compound; space group; case; method; remark; mean H–Ga distance over 2 neighbors of the defect H atom in a 64-site cell with one k-point [Å]; mean N–Ga distance over 2 neighbors of the defect N atom in a 64-site cell with one k-point [Å]
zinc-blende GaP; F-43m; N on P's site next to interstitial H, charge -1, C2v symmetry; PBEsol at r2SCAN's lattice; the cell may be too small; 1.800; 1.999